Simulation summary

A (0001)-oriented film of Mg$_6$Ir$_2$Rh (~8 Å thick, indexed on the ordered crystal's axes, outermost Mg replaced by In) was studied in PBEsol, where its average nearest-neighbor distance equals 2.627 Å, its separation of the outermost nuclei along the surface normal equals 6.874 Å and its minimum distance d$_{min}$ from a substitution site to any atom in the rest of the slab equals 2.742 Å.